Calculated properties

r²SCAN predicts that N_O in matlockite-type europium oxychloride (site fraction 1/8) has an average DOS within approximately ±0.4 eV of the Fermi level of 0.610 states/eV per atom, a spin polarisation near the Fermi level of 99.99 %, a total spin moment m_s of the cell of 47 Bohr magnetons and a largest local magnetic moment (spin contribution) of 6.135 Bohr magnetons.